Computed values

compound & case & method & remark & ΔE$_{B}$(O 1s, initial state) with respect to the pristine-film O average [eV] & change in the atom's initial-state O 1s binding energy on introducing the defect [eV] \\
\hline
a-InGaZnO$_{4}$ obtained at a quenching rate of 270 K ps⁻¹ & O atom (bonded to 2 Ga and 1 Zn; 3.60 Å from the defect) at interstitial H (charge +1; as a hydroxyl; nearest metals In at 2.5 Å, Zn at 2.5 Å, Zn at 2.7 Å, Zn at 2.7 Å and In at 2.7 Å) & DFT-r2SCAN & not checked against measurements; a learned potential made the glass; without the cell's charged background, about 0.2 eV higher per unit of positive charge; with the core hole its sign may differ & -0.48 & 0.09 \\